{"compound": "Ta2AlC", "space_group": "#194", "system": "Ge on the Ta site", "method": "optB86b-vdW on r²SCAN geometries", "remark": "not checked against measurements", "Ge impurity formation energy, referenced to bulk Ge and bulk Ta [eV]": 3.97}
{"compound": "TiTaN2", "space_group": "#141", "system": "Au on the N site, ordered alloy", "method": "optB86b-vdW on r²SCAN geometries", "remark": "not checked against measurements", "Au impurity formation energy, referenced to bulk Au and N2 [eV]": 7.48}
{"compound": "TiAl3", "space_group": "I4/mmm", "system": "Rh on Al's site, the lowest of the inequivalent sites", "method": "DFT (r2SCAN)", "remark": "not checked against measurements", "Rh impurity formation energy, referenced to bulk Rh and bulk Al [eV]": -0.24}
{"compound": "Ru2Al3", "space_group": "#139", "system": "Ta on the Ru site, rich limits from the elemental reference phases or the onset of spontaneous vacancy formation, neglecting secondary compound phases", "method": "optB86b-vdW on r²SCAN geometries", "remark": "not checked against measurements", "solution energy of Ta under Ru-rich conditions, relative to bulk Ta [eV]": 1.77, "solution energy of Ta under Al-rich conditions, relative to bulk Ta [eV]": 0.09}
{"compound": "tungsten carbide (WC)", "space_group": "#187", "system": "Rh on the C site, rich limits from the elemental reference phases or the onset of spontaneous vacancy formation, neglecting secondary compound phases", "method": "optB86b-vdW on r²SCAN geometries", "remark": "not checked against measurements", "solution energy of Rh under W-rich conditions, relative to bulk Rh [eV]": 6.92, "solution energy of Rh under C-rich conditions, relative to bulk Rh [eV]": 7.41}
{"compound": "amorphous ZrO2 with one added Sn atom", "system": "q = +1, midgap Fermi level, mean over the most stable site in each supercell", "method": "DFT (r2SCAN)", "remark": "not checked against measurements; a learned potential made the glass; charge or spin leaves the guest in some cells", "E_sol (ref. bulk Sn) [eV]": 1.41, "solution energy (atomic Sn reference) [eV]": -1.72}
{"compound": "interstitial Ag atom in porous organosilicate glass (SiCOH) with two methyls per three Si atoms", "system": "q = +2, midgap Fermi level, mean over the most stable site in each supercell", "method": "HSE06 on r²SCAN geometries", "remark": "not checked against measurements; the glass is a bond-switching model; this method may prefer other sites", "solution energy (atomic Ag reference) [eV]": 3.21}
{"compound": "a-SiO2 of ordinary density, built by bond switching, containing one interstitial Co atom", "system": "q = +3, midgap Fermi level, mean over the most stable site in each supercell", "method": "HSE06 on r²SCAN geometries", "remark": "not checked against measurements; the glass is a bond-switching model; charge or spin leaves the guest in some cells; an electronic state is unsure", "solution energy (atomic Co reference) [eV]": 3.98}